First-principles data

DFT (r2SCAN) gives BAs (boron monoarsenide) in F-43m (in tension along [221], other stresses relaxed) an interatomic distance of the most elongated B-As neighbor pair at 0% strain in tension of 2.072 Å, an interatomic distance of the most elongated B-As neighbor pair at 1% strain in tension of 2.087 Å, an interatomic distance of the most elongated B-As neighbor pair at 2.5% strain in tension of 2.110 Å, an interatomic distance of the most elongated B-As neighbor pair at 5% strain in tension of 2.150 Å, an interatomic distance of the most elongated B-As neighbor pair at 7.5% strain in tension of 2.195 Å and an interatomic distance of the most elongated B-As neighbor pair at 10% strain in tension of 2.245 Å.